Simulation summary

Q: What does LAK on r²SCAN geometries give for an O atom (bonded to 2 In, 1 Ga and 1 Zn; 3.54 Å from the defect) at an O vacancy (charge 0; the missing O was bonded to 3 In and 1 Zn; nearest metals In at 1.3 Å, In at 2.1 Å, Zn at 2.2 Å, In at 2.9 Å and Ga at 3.0 Å) in amorphous InGaZnO4 (a-InGaZnO4) (remark: such values missed their lab check; a learned potential made the glass)?
A: The quadrupole coupling C_Q of ¹⁷O is 1.62 MHz.